Simulation summary

perfect crystal of fcc Cu, stretched perpendicular to the (11-1) plane at 0 K, zero lateral and shear strain, smallest unit cell, which cannot slip, positive values tensile | r2SCAN meta-GGA | normal stress at 18% strain 24.2 GPa | normal stress at 21% strain 24.8 GPa | normal stress at 21.75% strain 24.8 GPa | normal stress at 22.5% strain 24.8 GPa | normal stress at 24% strain 24.6 GPa | normal stress at 27% strain 23.8 GPa